PBEsol ΔSCF on r2SCAN geometries run on HfZrO4 in Pc, Sr on Hf's site next to a vacancy of O, polar orthorhombic phase, Hf and Zr in alternate (001) planes, charge -2, on the O site with 2 Hf at 2.04 to 2.13 Å and 1 Zr at 2.17 Å, atom: Sr with 7 O at 2.34 to 2.96 Å, part of the defect (remark: such values missed their lab check, which had only other elements) finished: Sr 3d core-level shift with respect to Sr_Hf in the -2 charge state = 0.17 eV